Simulation summary

| Compound | Space group | Method | Remark | net spin moment [μB per atom] |
|---|---|---|---|---|
| TmRhSb | Pnma | r2SCAN | 4f moments left out | 0.00 |
| ZrIr7N16 | P1 | r2SCAN | - | 0.00 |
| antiperovskite Ti3TlN | - | r2SCAN | - | 0.00 |
| SrPtIn4 | Cmcm | r2SCAN | - | 0.00 |
| Sr2La8GeSi5O26 | P1 | r2SCAN | - | 0.00 |
| Hf3GaN | Cmcm | PBEsol | - | 0.00 |
| Sc2Tc2C3 | C2/m | r2SCAN | - | 0.00 |
| Ba3Mn2S6 | I4/mmm | r2SCAN | the magnetic order is undecided | 0.75 |